Calculated properties

MoOBr₃ on Mo(321)
functional: rev-vdW-DF2
remark: this method missed its lab check; some starts fell apart, so it may be short-lived
adsorption energy (negative if bound): -6.83 eV
formation energy (against Mo(s), HBr(g), H2O(g) and H2(g)): -7.51 eV

HF on hydroxyl-covered rutile SnO₂ (110) with μ1-OH and bridging OH densities of 4.7 and 4.7 nm⁻², respectively, undissociated, 0.78 molecules/nm²
functional: r²SCAN+rVV10
remark: not checked against measurements; partly dissociated, with a bond stretched by over 18%; depends on the slab's thickness
adsorption energy (negative if bound): -0.75 eV

HCl* on CO-precovered Rh(111), 7.9 CO nm⁻², simulation cell of 1.01 nm² in the surface plane
functional: optB88-vdW//rev-vdW-DF2
remark: the same calculation in rev-vdW-DF2 missed its lab check on clean surfaces
adsorption energy (negative if bound): -0.32 eV
change in adsorption energy from the clean surface (positive if weaker): 0.02 eV

(3-dimethylaminopropyl)dimethylindium adsorbed on hydroxylated α-Al2O3(0001), with 15.3 bridging OH per nm², undissociated, 0.73 molecules/nm²
functional: ωB97M-V//r²SCAN+rVV10
remark: not checked against measurements
adsorption energy (negative if bound): -0.87 eV

atomic N adsorbed on Si0.5Ge0.5(100)-(2×1), with one Cl on each dimer atom, coverage of 0.82 nm⁻²
functional: RPBE-D3//r²SCAN+rVV10
remark: not checked against measurements; one random arrangement of the alloy; a bond of the surface opens
adsorption energy (negative if bound): -4.54 eV
adsorption energy (against half a free N2 molecule): 0.52 eV

atomic Cl adsorbed on Mo/N-terminated β-Mo2N(001)
functional: rev-vdW-DF2
remark: this method missed its lab check
adsorption energy (negative if bound): -4.24 eV
formation energy (against HCl(g) and H2(g)): -1.96 eV

atomic I adsorbed on Si-terminated HfSi(210) (axes b < c < a)
functional: rev-vdW-DF2
remark: this method missed its lab check
adsorption energy (negative if bound): -2.94 eV
formation energy (against HI(g) and H2(g)): -1.81 eV

HF adsorbed at the a-SiO₂ surface with an F density of 4.1 per nm², undissociated, 0.69 molecules/nm²
functional: HSE06-D3//r²SCAN+rVV10
remark: not checked against measurements; one small patch, and a learned potential made the glass; the surface is metastable, as it has a lower form
adsorption energy (negative if bound): -0.31 eV